Simulation summary

Formula & Space group & Theory & Remark & Enthalpy of formation [eV/atom] \\
\hline
copper stannate & Pnma & LDA & doubtful: it includes the strain energy of another functional's geometry & -1.30 \\
Be$_{2}$Zn$_{3}$Se$_{4}$Te & R3m & SevenNet-0 (machine-learned potential) & - & -0.65 \\